DD-r2SCANH run on HgPbF6 (R-3) finished: computed band gap Eg = 4.9 eV
N12-SX run on HgO2 (Pa-3), at p = 15 GPa finished: computed band gap Eg = 1.4 eV
HISS run on Ni6SiAs (P4/mmm) finished: computed band gap Eg = 0.0 eV
r2SCAN+D3(BJ)-ATM run on ScNa2AsS4 (P2/m), fixed Na2ScSbS4 cell finished: computed band gap Eg = 1.7 eV
TASK run on AlGaSb2 (P2/m) finished: computed band gap Eg = 0.4 eV
PBEsol+DMFT run on Mn2CaP2 (I4/mmm) finished: computed band gap Eg = 0.0 eV
PBEsol+D3(BJ) run on SrBa2O3 (Immm) finished: computed band gap Eg = 2.0 eV
HSE06 run on TaLi7O6 (R3) finished: computed band gap Eg = 6.1 eV
HSE06 run on VTi3Si4 (Pmmm) finished: computed band gap Eg = 0.0 eV
LDA run on GaAlIn2SbAs3 (Cm) (remark: doubtful: the gap is so narrow that the bands may be crossed or inverted) finished: computed band gap Eg = 0.1 eV
PBEsol run on TlAgTe (Pnma), ε_biax = +0.8% in the (001) plane finished: computed band gap Eg = 0.5 eV
HSE12s run on Ti2Ni (I4/mcm) finished: computed band gap Eg = 0.0 eV
r2SCAN0+SOC run on RbCsBr2 (R-3m) finished: computed band gap Eg = 6.3 eV
HSE06 run on Zr3HfC2As2 (P3m1) finished: computed band gap Eg = 0.0 eV
HISS run on ZrSi2C3 (P3m1) finished: computed band gap Eg = 1.6 eV
HSE06 run on Ba2SeTe (P4/mmm) finished: computed band gap Eg = 2.5 eV
r2SCAN run on Li4HF3 (Pm-3m) finished: computed band gap Eg = 7.9 eV
RS-DDH run on AgBC4N4 (P-43m), uniaxially strained by +1.5% along [111] finished: computed band gap Eg = 8.1 eV
PBEsol run on CsLiCdS2 (I-4m2) finished: computed band gap Eg = 2.1 eV
r2SCAN run on In3Sc4N7 (R3m) finished: computed band gap Eg = 1.2 eV
r2SCAN+rVV10+SOC run on Rb2K2Cs4Se3S (Fmm2) finished: computed band gap Eg = 2.0 eV
LDA run on TlNi6Ta (P4/mmm) finished: computed band gap Eg = 0.0 eV
HSE06 run on ZrTiSn2C4 (P3m1) finished: computed band gap Eg = 1.8 eV
LDA run on TiCu2Ru (F-43m) finished: computed band gap Eg = 0.0 eV
HSE06 run on HgZnSeTe (R3m) finished: computed band gap Eg = 0.6 eV
HSE06 run on SnNa2F6 (P-31m), fixed Na2TiF6 cell finished: computed band gap Eg = 7.9 eV
r2SCAN run on CrLu2O6 (I-42m), strained +1.5% in shear between [110] and [001] finished: computed band gap Eg = 2.4 eV
r2SCAN+SOC run on AgCo2Sc (P4/mmm) finished: computed band gap Eg = 0.0 eV
AM05 run on AlGa5P6 (P31m), fixed Ga5AlAs6 cell finished: computed band gap Eg = 1.1 eV
HSE06 run on Li4RbCsAsP (Pmm2) finished: computed band gap Eg = 1.3 eV
LDA run on InZn3 (R-3m) finished: computed band gap Eg = 0.0 eV
r2SCAN+SOC run on ZnIn4N4S (R3m), +1% biaxial strain in the (0001) plane finished: computed band gap Eg = 0.0 eV